DFT results

[r2SCAN+rVV10] Hf(OMe)4 adsorbed on Ru(0001), with a quarter layer of O in hcp hollows (2×2), coverage 0.99 per nm², intact (remark: not checked against measurements; counts from the monomer, though the vapour can be largely dimers): adsorption energy (negative if bound) = -2.90 eV
[vdW-DF2] OCH₃/Cu(111), clean surface, coverage 1.14 per nm², intact (remark: the same calculation in r2SCAN+rVV10 missed its lab check): adsorption energy (negative if bound) = -2.40 eV
[RPBE-D3//r2SCAN+rVV10] SiH₃(NiPr₂) on hydroxylated monoclinic HfO₂(-111) with 2.3 terminal and 2.3 bridging OH per nm², coverage 0.76 per nm², intact (remark: not checked against measurements): adsorption energy (negative if bound) = -0.67 eV
[r2SCAN+rVV10] NF3 adsorbed on bare θ-TaN(0001), ending in Ta, coverage 1.12 per nm², intact (remark: this method missed its lab check; the surface is metastable, as it has a lower form; at best metastable, as a reacted form is lower in r2SCAN+rVV10): adsorption energy (negative if bound) = -0.55 eV
[r2SCAN+rVV10] H₂O/Mo(110), clean surface, coverage 0.89 per nm², intact (remark: this method missed its lab check; at best metastable, as a reacted form is lower in r2SCAN+rVV10): adsorption energy (negative if bound) = -0.80 eV
[ωB97M-V//r2SCAN+rVV10] thiophene adsorbed on amorphous SiO2 with 4.1 Si-CH3 per nm², coverage 0.69 per nm², intact (remark: not checked against measurements; one small patch, and a learned potential made the glass): adsorption energy (negative if bound) = -0.66 eV
[ωB97M-V//r2SCAN+rVV10] SiCl₄ on an unsupported h-BN monolayer, coverage 0.74 per nm², intact (remark: not checked against measurements): adsorption energy (negative if bound) = -0.43 eV
[RPBE//rev-vdW-DF2] C₂H₂ on the (111) surface of rhodium precovered with 4.0 carbon atoms per nm², 1.01 nm² cell (remark: the same calculation in rev-vdW-DF2 missed its lab check on clean surfaces): adsorption energy (negative if bound) = -1.74 eV, change in adsorption energy from the clean surface (positive if weaker) = 0.36 eV
[r2SCAN+rVV10] BMe3 adsorbed on a free monolayer of MoS2, coverage 0.72 per nm², intact (remark: not checked against measurements): adsorption energy (negative if bound) = -0.36 eV
[r2SCAN+rVV10] O₃ on the clean wurtzite ZnO(10-10) surface, coverage 0.75 per nm², intact (remark: the gap nearly closes, so it's sensitive to the cell and method): adsorption energy (negative if bound) = -1.23 eV
[HSE06-D3//r2SCAN+rVV10] SiH4 adsorbed on Ge(100)-(2×1), with one H on each dimer atom, coverage 0.78 per nm², intact (remark: not checked against measurements): adsorption energy (negative if bound) = -0.32 eV
[rev-vdW-DF2//r2SCAN+rVV10] EtOH adsorbed on Si0.5Ge0.5(100)-(2×1), with one H on each dimer atom, coverage 0.82 per nm², intact (remark: not checked against measurements; one random arrangement of the alloy): adsorption energy (negative if bound) = -0.31 eV
[rev-vdW-DF2] SiHMe3 adsorbed on bare C54-TiSi2(001), coverage 0.64 per nm², intact (remark: not checked against measurements; the thin slab distorts; the surface is metastable, as it has a lower form; at best metastable, as a reacted form is lower in r2SCAN+rVV10): adsorption energy (negative if bound) = -0.87 eV
[r2SCAN+rVV10//rev-vdW-DF2] chd adsorbed on Al-terminated Al3Ti(110), chd: 1,3-cyclohexadiene (remark: the same calculation in rev-vdW-DF2 missed its lab check): adsorption energy (negative if bound) = -0.78 eV, formation energy (against CH4(g) and H2(g)) = 6.62 eV
[HSE06-D3//r2SCAN+rVV10] pyridine adsorbed on Si(100)-(2×1), with one NH2 and one H on each dimer, and every NH2 on the same side of the row, coverage 0.85 per nm², intact (remark: not checked against measurements): adsorption energy (negative if bound) = -0.58 eV
[ωB97M-V//r2SCAN+rVV10] NH₂/diamond(100)-(2×1) with one H on every dimer atom, coverage 0.99 per nm², intact (remark: not checked against measurements): adsorption energy (negative if bound) = -0.14 eV
[HSE06-D3//r2SCAN+rVV10] β-Si₃N₄(0001) surface bearing 6.0 OH and 6.0 NH per nm², with adsorbed SiH₂I₂, coverage 0.67 per nm², intact (remark: not checked against measurements; the surface is metastable, as it has a lower form): adsorption energy (negative if bound) = -0.66 eV
[r2SCAN+rVV10//rev-vdW-DF2] CH₃N(CH₃)CHCHN(CH₃)CH₃ adsorbed at the Ni-terminated (100) face of δ-Ni₂Si, with axes b < a < c (remark: the same calculation in rev-vdW-DF2 missed its lab check): adsorption energy (negative if bound) = -2.73 eV, formation energy (against CH4(g), NH3(g) and H2(g)) = 4.96 eV
[ωB97M-V//r2SCAN+rVV10] As(OEt)3 adsorbed on hydroxylated α-Al2O3(0001), with 15.3 bridging OH per nm², coverage 0.73 per nm², intact (remark: not checked against measurements): adsorption energy (negative if bound) = -1.17 eV
[rev-vdW-DF2] cyclo[CH2CH2CH2CH2CH2] adsorbed on N/Ti-terminated TiN(100) (remark: this method missed its lab check): adsorption energy (negative if bound) = -0.46 eV, formation energy (against CH4(g) and H2(g)) = 3.00 eV
[r2SCAN+rVV10] SO₂/Co(0001), clean surface, coverage 1.19 per nm², intact (remark: this method missed its lab check): adsorption energy (negative if bound) = -1.82 eV
[HSE06-D3//r2SCAN+rVV10] Hf(OiPr)4 adsorbed on bare Cu2O(111), coverage 0.81 per nm², intact (remark: not checked against measurements; counts from the monomer, though the vapour can be largely dimers): adsorption energy (negative if bound) = -4.37 eV
[r2SCAN+rVV10] NH₃ on the clean (11-20) surface of 4H-polytype SiC, coverage 0.93 per nm², intact (remark: this method missed its lab check): adsorption energy (negative if bound) = -2.37 eV
[rev-vdW-DF2//r2SCAN+rVV10] CF3COOH adsorbed on bare anatase TiO2(101), coverage 0.86 per nm², intact (remark: not checked against measurements): adsorption energy (negative if bound) = -1.11 eV